DFT results

formula & space group & case & method & remark & result \\
\hline
Nb3Te4 & P6_3/m & niobium-site gold (Au_Nb), doped with 16.7% gold & DFT-LDA & - & density of states within about 0.4 eV of the Fermi level 0.509 states/eV per atom \\
Ti2MnTe6 & C2/m & - & HISS & - & calculated band gap 0.00 eV \\
Pt4GaSn & P4/mmm & neutral platinum-on-tin antisite defect (Pt_Sn), 24-site supercell & r2SCAN meta-GGA & - & density of states within about 0.4 eV of the Fermi level 0.480 states/eV per atom \\
CoAl (cobalt aluminide) & P2_13 & (001) face, d_slab = 6.8 Å & r2SCAN meta-GGA & - & net magnetic moment 0.43 μB per atom \\
Ge5Si2 & R3m & neutral missing germanium atom (v_Ge) (site 1 of 10), silicon-rich, 42 atoms/cell & r²SCAN+SOC & doubtful: it includes the strain energy of another functional's geometry & formation energy 2.81 eV \\
SrAu2Ge2 (110) surface & P4/nmm & d_slab = 6.7 Å & r2SCAN meta-GGA & - & density of states within about 0.2 eV of the Fermi level 0.550 states/eV per atom \\
GeTe (germanium telluride) & R-3m & nanosheet, 1 ML & r²SCAN+SOC & - & ionization potential 4.41 eV \\
Hf4ZrCo5 (110) surface & P4/mmm & d_slab = 4.4 Å & HSE06 hybrid DFT & doubtful: it includes the strain energy of another functional's geometry & surface energy 2.29 J/m² \\
LiAgMoO4 & I-4 & - & DFT (PBEsol) & - & formation energy -1.64 eV per atom \\
FeSi-type chromium monogermanide (001) surface & - & d_slab = 9.4 Å & DFT-LDA & doubtful & net magnetic moment 0.28 μB per atom \\
Mn5ZnGa2 & I4/mmm & - & r2SCAN meta-GGA & doubtful & bulk modulus 87 GPa \\
Ba2HfSe4 & P2_1/m & hafnium-site zirconium (Zr_Hf), 1-in-4 replacement & DFT (PBEsol) & - & substitution energy -0.02 eV \\